Computed values

r²SCAN+rVV10 with HSE06 band edges predicts that monolayer MoSi2N4 on Pd(100) (remark: this method failed a lab check: a barrier's change between two contacts, against spectra) has a φ_Bn of 0.504 eV and a φ_Bp of 1.87 eV.
a dielectric-dependent hybrid+SOC predicts that β-Al0.25In0.25Ga1.5O3/β-Ga2O3 on β-Ga2O3(001) (remark: this method failed a lab check: barrier for holes) has a VBO (β-Al0.25In0.25Ga1.5O3 relative to β-Ga2O3) of 0.00674 eV.
r²SCAN+rVV10 predicts that I4/mmm In(101) on Fm-3m Co2FeGa(100), fit 2 has a work of separation per unit area of 2.78 J/m^2, a shortest interatomic distance across the interface of 2.57 Å and a ΔΦ (In relative to Co2FeGa) of -0.190 eV.
r²SCAN+rVV10 gives monolayer MoSSe (S side down) on Rh(111) an energy per unit area to separate the interface into unrelaxed slabs of 1.66 J/m^2, a sheet-to-surface distance of 2.16 Å, a WF of the contact of 5.21 eV and a vacuum level (VL) shift due to the added sheet of -0.849 eV.
r²SCAN+rVV10 predicts that the Pm-3m TmAu(100)/Pnma BiCuS2(100) interface (remark: this method failed a lab check: work of separation) has a work of separation per unit area of 3.12 J/m^2.
r²SCAN+rVV10 with HSE06 band edges gives a Cmcm barium zinc oxysulfide (010)/F-43m indium phosphide (100) stack a VBO (BaZnOS relative to InP) of -1.95 eV and a CBO (BaZnOS relative to InP) of 0.0499 eV.
r²SCAN+rVV10 predicts that Fm-3m Pt(110) on I-42d CuInS2(110) has a shortest interatomic distance across the interface of 2.28 Å and an interface dipole barrier of 0.693 eV.
r2SCAN predicts that a Tl3Co/a-HfO2 stack (remark: a learned potential made the glass; this method failed a lab check: effective work function on HfO₂) has an eWF of 3.88 eV.